Task: estimate the r²SCAN+U+rVV10 result for Co(NO3)2·2H2O in P21/c.
Answer: bulk modulus 29 GPa